Simulation summary

+0%-strained GaN channel containing indium in plane 2, under an 11 ML aluminum nitride barrier capped with TiC / LDA (remark: planes in order from the GaN) / minimum nitride-plane buckling Δz_min: 0.55 Å
+0%-strained GaN heterostructure with nitride monolayers ordered Al–Ga–Al–Al–Al–Al, a top layer of TiN and indium in plane 2 of the channel / LDA (remark: planes in order from the GaN) / minimum nitride-plane buckling Δz_min: 0.56 Å